Calculated properties

DFT (r2SCAN) run on intermetallic Nb₁₂IrGa₃ (space group Pmmm) finished: mean Bader charge on niobium atoms = 0.41 e, mean Bader charge on iridium atoms = -2.15 e, mean Bader charge on gallium atoms = -0.92 e
DFT (r2SCAN) run on PtAsS (space group P2₁3) finished: mean Bader charge on platinum atoms = -0.04 e, mean Bader charge on arsenic atoms = 0.52 e, mean Bader charge on sulfur atoms = -0.49 e
DFT (r2SCAN) run on Nd₂Ti₃O₈Cl₂ (space group Pbcn) finished: mean Bader charge on neodymium atoms = 2.25 e, mean Bader charge on titanium atoms = 2.31 e, mean Bader charge on oxygen atoms = -1.24 e, mean Bader charge on chlorine atoms = -0.75 e
r2SCAN+rVV10 run on francium copper antimonide (Fr₅CuSb₂) (space group R-3m) finished: mean Bader charge on francium atoms = 0.64 e, mean Bader charge on copper atoms = -0.32 e, mean Bader charge on antimony atoms = -1.45 e
DFT (r2SCAN) run on Pd15AuBi4 (space group P4/mmm) finished: mean Bader charge on palladium atoms = -0.17 e, mean Bader charge on gold atoms = -0.21 e, mean Bader charge on bismuth atoms = 0.69 e
DFT (r2SCAN) run on rhodium ruthenium selenide (RhRuSe₄) (space group P2₁/c) finished: mean Bader charge on rhodium atoms = 0.27 e, mean Bader charge on ruthenium atoms = 0.42 e, mean Bader charge on selenium atoms = -0.17 e
DFT (r2SCAN) run on copper zinc silicide (Cu₃Zn₂Si) (space group P6₃/mmc) finished: mean Bader charge on copper atoms = -0.24 e, mean Bader charge on zinc atoms = 0.40 e, mean Bader charge on silicon atoms = -0.09 e
DFT (r2SCAN) run on intermetallic Sc₆Co₅Rh (space group Cmmm) finished: mean Bader charge on scandium atoms = 1.45 e, mean Bader charge on cobalt atoms = -1.37 e, mean Bader charge on rhodium atoms = -1.87 e
r2SCAN+rVV10 run on Bi3GaS6 (space group Cmc21) finished: mean Bader charge on bismuth atoms = 1.44 e, mean Bader charge on gallium atoms = 1.30 e, mean Bader charge on sulfur atoms = -0.94 e
DFT (r2SCAN) run on Ba2PaIrO6 (space group Fm-3m) finished: mean Bader charge on barium atoms = 1.59 e, mean Bader charge on protactinium atoms = 2.79 e, mean Bader charge on iridium atoms = 1.50 e, mean Bader charge on oxygen atoms = -1.24 e
DFT (r2SCAN) run on intermetallic Sc₂Pt₄Ga₃ (space group C2/m) finished: mean Bader charge on scandium atoms = 1.67 e, mean Bader charge on platinum atoms = -1.25 e, mean Bader charge on gallium atoms = 0.55 e
r2SCAN+U run on yttrium bismuth iron oxide (YBi₂FeO₆) (space group R3) finished: mean Bader charge on yttrium atoms = 2.20 e, mean Bader charge on bismuth atoms = 1.89 e, mean Bader charge on iron atoms = 1.92 e, mean Bader charge on oxygen atoms = -1.32 e
DFT (r2SCAN) run on AuZn6Ga (space group P-1) finished: mean Bader charge on gold atoms = -0.87 e, mean Bader charge on zinc atoms = 0.15 e, mean Bader charge on gallium atoms = -0.03 e
DFT (r2SCAN) run on Mg₃PN (space group P2₁/m) finished: mean Bader charge on magnesium atoms = 1.65 e, mean Bader charge on phosphorus atoms = -2.48 e, mean Bader charge on nitrogen atoms = -2.46 e
r2SCAN+rVV10 run on lithium magnesium tin bromide (Li₂MgSnBr₆) (space group R3) finished: mean Bader charge on lithium atoms = 0.91 e, mean Bader charge on magnesium atoms = 1.72 e, mean Bader charge on tin atoms = 1.21 e, mean Bader charge on bromine atoms = -0.79 e
r2SCAN+U run on Rb₃Np₂O₅F₂ (space group Cmmm) finished: mean Bader charge on rubidium atoms = 0.86 e, mean Bader charge on neptunium atoms = 2.63 e, mean Bader charge on oxygen atoms = -1.24 e, mean Bader charge on fluorine atoms = -0.83 e